MS-PBEl gives a neutral tin antisite on the cadmium site (SnCd) in Ag₂CdSnSe₄ (Pm, No. 6) (relative to the pure elements, supercell of 32 atoms) (remark: doubtful: it includes the strain energy of another functional's geometry) a defect formation energy of 0.11 eV.
TM gives a gold-for-nickel substitution (AuNi) in Rh₃NiZn₄ (P4/mmm, No. 123) (1-in-4 replacement) a density of states within about 0.4 eV of the Fermi level of 0.564 states/eV per atom.
MACE-MPA-0 (machine-learned potential) predicts that CaZrIr₂Al (100) (I4̄m2, No. 119) (8.4 Å slab) has a surface energy of 1.23 J/m2.
BEEF-vdW predicts that SrAgZn₂In (100) (Imm2, No. 44) (8.6 Å slab) (remark: doubtful: it includes the strain energy of another functional's geometry) has a surface energy of 0.67 J/m2.
PBEsol gives an aluminum-for-tin substitution (AlSn) (next to 2 Si and 2 Sn) in Sn₄Ge₃Si₉ (Pm, No. 6) (1-in-8 replacement) a calculated gap between filled and empty levels of 0.000 eV.
HSE12+SOC gives a (110)-oriented film of ZrAuGa (~13 Å thick) an electron affinity of 4.08 eV.
PBEsol gives Ti₃NiAg₂Al₁₅ (Cm, No. 8) a density of states within about 0.4 eV of the Fermi level of 0.496 states/eV per atom and an energy of mixing from TiNiAl5 and TiAgAl5 in the R3m structure of 10.54 meV/atom.
HISS predicts that a (100)-oriented film of TiMo₂Al₂ (~10 Å thick, indexed on the ordered crystal's axes, outermost Al replaced by Ge) has a density of states within about 0.2 eV of the Fermi level of 0.442 states/eV per atom.
optB88-vdW predicts that La₂RhSn₄ (010) (Amm2, No. 38) (11.5 Å slab) (remark: doubtful: the cell's symmetry or starting geometry may have kept it from a lower structure) has a density of states within about 0.2 eV of the Fermi level of 0.741 states/eV per atom.
HSE06 gives a neutral hafnium antisite on the cobalt site (HfCo) in HfCoSi (Pnma, No. 62) (relative to the pure elements, supercell of 24 atoms) (remark: doubtful: it includes the strain energy of another functional's geometry) a defect formation energy of 2.34 eV.
HSE06 predicts that a neutral As vacancy (site 2 of 2) in In2Al2NAs3 (Amm2) (32-atom cell, from the pure elements) (remark: doubtful: it includes the strain energy of another functional's geometry) has a defect formation energy of 1.25 eV.
PBEsol gives a neutral tellurium vacancy (VTe) (next to 3 Ag and 3 Sb) in AgSbTe₂ (silver antimony telluride) (P3̄m1, No. 164) (relative to the pure elements, supercell of 36 atoms) a defect formation energy of 0.32 eV.